First-principles data

1. bare rutile TiO2(110), reaction Ti(acac)2* + Hacac(g) → Ti(acac)3* + H* (on O) at a top Ti atom (originally bonded to 5 O), 1.15 nm² cell: RPBE//r2SCAN+rVV10 (remark: not checked against measurements; a state may be metastable; crowded by its periodic images; sensitive to the slab's thickness) ΔE_uptake of the ligand 0.39 eV